CHfMoN (space group P3m1) by DFT (PBE) -> density of states within about 0.2 eV of the Fermi energy 0.369 states/eV per atom, average Fermi velocity 3.503 10⁵ m/s
VWCS (space group R3m) by RPBE -> density of states within about 0.2 eV of the Fermi energy 0.761 states/eV per atom, average Fermi velocity 3.336 10⁵ m/s
L12 HfIr3, (001) plane strained biaxially by +1.2% by DFT (PBEsol) -> density of states within about 0.2 eV of the Fermi energy 0.682 states/eV per atom, average Fermi velocity 5.075 10⁵ m/s, orientationally averaged unscreened plasma frequency 6.099 eV, ħω_p,ab 6.013 eV, ωp ∥ c 6.266 eV, (ρλ)_avg over directions 7.911 10⁻¹⁶ Ω m²
WTaNb2C4 (tungsten tantalum niobium carbide) (space group P4/mmm), constrained to the HfTaNb2C4 lattice by DFT (PBEsol) (remark: doubtful) -> density of states within about 0.2 eV of the Fermi energy 0.397 states/eV per atom
CaRh2P2 (calcium rhodium phosphide) (space group I4/mmm), constrained to the KRh2P2 lattice by DFT (PBEsol) -> density of states within about 0.2 eV of the Fermi energy 0.524 states/eV per atom
CsN2 (cesium nitride) (space group I4/mmm), constrained to the CsO2 lattice by DFT (PBEsol) -> density of states within about 0.2 eV of the Fermi energy 0.563 states/eV per atom, average Fermi velocity 4.203 10⁵ m/s, orientationally averaged unscreened plasma frequency 3.829 eV, ħω_p,ab 3.385 eV, ωp ∥ c 4.588 eV, (ρλ)_avg over directions 16.59 10⁻¹⁶ Ω m²
WC-type MoP by DFT (PBEsol) -> density of states within about 0.2 eV of the Fermi energy 0.384 states/eV per atom, average Fermi velocity 6.292 10⁵ m/s, orientationally averaged unscreened plasma frequency 5.554 eV, ħω_p,ab 5.255 eV, ωp ∥ c 6.108 eV, (ρλ)_avg over directions 11.05 10⁻¹⁶ Ω m²
intermetallic Ni2Ga3 (space group P-3m1) by DFT (PBE) -> density of states within about 0.2 eV of the Fermi energy 0.273 states/eV per atom
β-brass (CuZn) (space group Pm-3m) by DFT (PBE) -> density of states within about 0.2 eV of the Fermi energy 0.243 states/eV per atom, average Fermi velocity 12.93 10⁵ m/s
HfGeN2 (space group P-6m2) by DFT (PBEsol) (remark: doubtful) -> density of states within about 0.2 eV of the Fermi energy 0.250 states/eV per atom, average Fermi velocity 2.320 10⁵ m/s
L10 GaTi (space group P4/mmm) by DFT-LDA -> density of states within about 0.2 eV of the Fermi energy 0.691 states/eV per atom, average Fermi velocity 4.284 10⁵ m/s
LaRh2Si2 (space group I4/mmm) by DFT (PBEsol) -> density of states within about 0.2 eV of the Fermi energy 0.522 states/eV per atom, orientationally averaged unscreened plasma frequency 4.002 eV, ħω_p,ab 3.439 eV, ωp ∥ c 4.939 eV, (ρλ)_avg over directions 14.41 10⁻¹⁶ Ω m², ρ0λ within the basal plane 17.13 10⁻¹⁶ Ω m²
fluorite-type LuH2 (space group Fm-3m), +2.25% biaxial strain in the (001) plane by LDA (VWN)+SOC -> density of states within about 0.2 eV of the Fermi energy 0.203 states/eV per atom, average Fermi velocity 6.908 10⁵ m/s
LiCu2Al (space group Fm-3m) by WC -> density of states within about 0.2 eV of the Fermi energy 0.275 states/eV per atom, average Fermi velocity 11.01 10⁵ m/s
TiVC (titanium vanadium carbide) (space group R3m) by DFT (r2SCAN) -> density of states within about 0.2 eV of the Fermi energy 0.829 states/eV per atom, average Fermi velocity 2.843 10⁵ m/s, orientationally averaged unscreened plasma frequency 4.269 eV, ħω_p,ab 4.061 eV, ωp ∥ c 4.655 eV, (ρλ)_avg over directions 9.177 10⁻¹⁶ Ω m²
W3Ni (space group Pm-3m) by DFT (PBE) -> density of states within about 0.2 eV of the Fermi energy 0.836 states/eV per atom